First-principles data

layered perovskite Ca3Ti2O7 by r2SCAN → refractive index na (E ∥ a) 2.183, nb 2.226, index of refraction for c-polarized light 2.218 [experiment: refractive index = 2.22 (at 589 nm, in the basal plane), refractive index = 2.16 (at 589 nm, along c)]
rhombohedral Sn3PS4F3 in R3, #146 by r2SCAN → refractive index for light polarized perpendicular to the c axis 2.028, index of refraction for c-polarized light 2.198
hexagonal SrSnSi3O9 in P-6c2, #188 by r2SCAN → refractive index for light polarized perpendicular to the c axis 1.650, index of refraction for c-polarized light 1.641
tetragonal ordered CdTe0.5Se0.5 in P-4m2, #115 by r²SCAN and r²SCAN+rVV10 → refractive index for light polarized perpendicular to the c axis 2.667, index of refraction for c-polarized light 2.664